{"compound": "AgIn3Se5", "space_group": "Cm", "method": "r2SCAN+rVV10", "bulk modulus [GPa]": 36}